Calculated properties

Within r2SCAN meta-GGA, trigonal Al2 Fr2 O7 Sb2 in P-3m1 is found to have a volume per atom of 20.5 Å³ per atom.
tetragonal Co2 Fe1 Ir1 in P4/mmm was studied in r2SCAN meta-GGA, where its plasma frequency equals 6.29 eV, its √⟨v_F²⟩ equals 5.34 ×10⁵ m/s, its λ × ρ_0 equals 7.72 ×10⁻¹⁶ Ω m², its lowest plasma frequency ω_p equals 5.96 eV, its maximum Drude plasma frequency equals 6.45 eV and its ρλ product along the best axis equals 7.71 ×10⁻¹⁶ Ω m².
monoclinic Na2 S6 Sr3 Th1 in C2/m was studied in r2SCAN+rVV10 shifted to the HSE06 gap, where its long-wavelength limit of the optical refractive index n_∞ equals 2.14, its high-frequency dielectric constant equals 4.58, its RI at 589 nm equals 2.23, its zero-frequency electronic birefringence Δn(0) equals 0.026, its Δn at 589 nm equals 0.031 and its reciprocal dispersive power equals 17.
Within r2SCAN+U, monoclinic Hf1 O7 Si2 V1 in C2 is found to have a shortest Si–O bond length of 1.60 Å, a shortest Hf–O bond length of 2.07 Å and a shortest V–O bond length of 2.12 Å.
Within r2SCAN meta-GGA, Mn3CoP4 in Pm is found to have a plasma frequency of 1.90 eV, a √⟨v_F²⟩ of 2.81 ×10⁵ m/s, a λ × ρ_0 of 41.3 ×10⁻¹⁶ Ω m², a lowest plasma frequency ω_p of 0.85 eV, a maximum Drude plasma frequency of 2.83 eV and a ρλ product along the best axis of 19.7 ×10⁻¹⁶ Ω m².
Within r2SCAN+rVV10, Sr2InTeSe5 in Cmc21 is found to have a ρ of 5.31 g/cm³.
Within r2SCAN meta-GGA, orthorhombic Rh1 Zr2 in Pnma is found to have a volume per atom of 20.3 Å³ per atom.
Sr3In2Ga4 in C2/m was studied in r2SCAN meta-GGA, where its unscreened Drude plasma energy equals 3.67 eV, its lowest of the three principal unscreened plasma energies equals 2.76 eV, its lowest volume plasmon energy E_p equals 11.27 eV, its localised surface plasmon Q factor (−ε_1/ε_2) for 633 nm light equals 0.17, its absorptance averaged over the solar spectrum in the opaque limit equals 52 % and its luminous transmittance T_lum for a 10 nm thin film equals 38 %.
hexagonal Al9 Ca1 Pt1 in P6₃/mmc was studied in r2SCAN meta-GGA, where its average Bader volume of Ca equals 15.5 Å³, its average Bader volume of Pt equals 37.9 Å³ and its average Bader volume of Al equals 16.6 Å³.
Within r2SCAN meta-GGA, rhombohedral Mn4 Sc1 Ta1 in R3m is found to have a Fermi-level DOS projected onto Sc 3d orbitals (per eV per Sc atom) of 0.34, a Fermi-level DOS projected onto Ta 5d orbitals (per eV per Ta atom) of 0.61 and a Fermi-level DOS projected onto Mn 3d orbitals (per eV per Mn atom) of 0.43.
Within r2SCAN meta-GGA, orthorhombic Au1 Hf1 Zn1 Zr1 in Amm2 is found to have an imaginary part of the interband dielectric function at 0.5 eV of 58, an imaginary part of the interband dielectric function at 0.75 eV of 44, an imaginary part of the interband dielectric function at 1 eV of 35, an imaginary part of the interband dielectric function at 1.25 eV of 24, an imaginary part of the interband dielectric function at 1.5 eV of 21 and an imaginary part of the interband dielectric function at 2 eV of 14.
Tl3LaTe2O9 in P63/mmc was studied in r2SCAN meta-GGA, where its calculated bandgap energy equals 3.03 eV.